formula & system & method & remark & result \\
\hline
In-Ga-Zn oxide (amorphous, 1:1:2 metal atomic ratio) & Ga atom (bonded to 4 O; to 5 O without the defect; 2.08 Å from the defect) at an O vacancy (charge +2; the missing O was bonded to 2 Ga and 1 Zn; nearest metals Ga at 2.1 Å, Zn at 2.4 Å, Zn at 3.1 Å, Ga at 3.2 Å and Zn at 3.5 Å) & r2SCAN & such values missed their lab check; a learned potential made the glass & quadrupole coupling C_Q of ⁷¹Ga 27.2 MHz; field-gradient asymmetry η 0.71 \\
InGaZnO₄ (amorphous, low density, 5.53 g/cm³) & Ga atom (bonded to 4 O; 3.39 Å from the defect) at interstitial H (charge -1; as a hydroxyl; nearest metals Zn at 2.4 Å, Zn at 2.5 Å, Zn at 2.6 Å, In at 3.3 Å and Ga at 3.4 Å) & HSE06 on r2SCAN geometries & such values missed their lab check; a learned potential made the glass; it may ionize in a larger cell; metals trap two of the electrons, and in HSE06 such forms are almost never as stable as charge +1; includes a lasting rearrangement of the glass & quadrupole coupling C_Q of ⁷¹Ga -12.5 MHz \\
cyclo[C(CH₃)CH₂CHCHCHCH]* on Mo(110) & - & optB88-vdW//rev-vdW-DF2 & the same calculation in rev-vdW-DF2 missed its lab check & formation energy (against CH4(g) and H2(g)) 4.69 eV \\
Si(100)-(2×1) with one H on each dimer atom and adsorbed N₂H₄ & coverage 0.85 per nm², intact & r2SCAN+rVV10 & not checked against measurements & adsorption energy (negative if bound) -0.31 eV \\